First-principles data

formula; case; method; result
the gas-phase reaction MoO2(acac)2 + cyclo[NHSiH2NHSiH2] → MoO(cyclo[NSiH2NHSiH2])(acac)2(OH); "second reactant: a molecular model of a silazane ring of two Si; surface modeled: silicon nitride; acac: acetylacetonate"; ωB97X-D3(BJ); Mo Hirshfeld charge (first reactant) 0.93 e
gas-phase addition reaction between MoO2(acac)2 and NH3 that gives Mo(NH2O)(acac)2(OH); acac: acetylacetonate; ωB97X-D3(BJ); "Mo Hirshfeld charge (first reactant) 0.93 e; reacting H-N bond distance in reactant 2 1.01 Å; MBO(H–N) for the reacting bond in the second reactant 1.00"